## Na2MnTiS4 in P2/m, no. 10
HSE06 hybrid DFT results
calculated gap of one spin: 1.39 eV

## K2NaTlBr4 in P2/m, no. 10
r2SCAN+rVV10 results
electron mass (along b): 0.45 m_e
electron mass (along c): 0.49 m_e
electron mass (normal to the bc plane): 1.9 m_e

## SrLa3Ru in Cmmm
r2SCAN meta-GGA results
wavelength (dip in reflectance): 400 nm
reflectance (dip in reflectance): 50 %

## V6RhPt in Pm-3, no. 200
r2SCAN meta-GGA results
energy of formation: -0.42 eV per atom